First-principles data

| Compound | Symmetry | Method | Remark | Formation energy from the elements [eV per atom] | measured |
|---|---|---|---|---|---|
| HfPtS3Te | P3m1 | RPA@r2SCAN | - | -1.1 | - |
| Sn3SiO | Cmcm | DFT-LDA | doubtful: it includes the strain energy of another functional's geometry | -0.3 | - |
| CaCu5-type lanthanum pentanickel | - | r²SCAN | doubtful: it includes the strain energy of another functional's geometry | -0.2 | formation enthalpy = -158.9 kJ/mol (CaCu5 type) |
| Al3InP3Sb | Pmm2, #25 | PET-MAD-S 1.6 (machine-learned potential) | - | -0.5 | - |